Computed values

At the r2SCAN level, H6LaLiSr in F-43m shows a theoretical density of 4.04 g/cm3, a ΔE vs. competing phases of 95 meV per atom and an atomization energy per atom of 2.91 eV per atom.
At the r2SCAN level, Li2O3Re in R-3c shows a theoretical density of 7.83 g/cm3, a ΔE vs. competing phases of 116 meV per atom and an atomization energy per atom of 5.05 eV per atom.
At the r2SCAN level, RhSCl in P63mc shows a theoretical density of 4.61 g/cm3 and an atomization energy per atom of 4.00 eV per atom.
According to r²SCAN+rVV10, antiperovskite INa3O has a theoretical density of 3.52 g/cm3, a ΔE vs. competing phases of -3 meV per atom and an atomization energy per atom of 2.98 eV per atom.